First-principles data

RbCrSe2O8 (P-3, no. 147), spins parallel / r2SCAN / net magnetic moment μ 0.25 μB per atom
MnCo2Se4 (C2/m) / optB88-vdW / net magnetic moment μ 0.65 μB per atom
ZnMnGe (P4/nmm) / WC (remark: not the ground state) / net magnetic moment μ 0.64 μB per atom
SrNiMnGe2 (I-4m2, no. 119) / LDA / net magnetic moment μ 0.44 μB per atom
Mn4FePtPd4 (P4mm, no. 99), on the lattice of Mn4FePtNi4 / HSE06 / net magnetic moment μ 2.17 μB per atom
Ca2V3O8 (C2/m, no. 12), -0.75% biaxial strain in the (001) plane / PBEsol / net magnetic moment μ 0.23 μB per atom
MnFe4Co2Ni (I4/mmm, no. 139) / PBEsol / net magnetic moment μ 2.08 μB per atom
Ti5Co4Al (P4/mmm, no. 123) / PBEsol+SOC (remark: doubtful) / net magnetic moment μ 0.21 μB per atom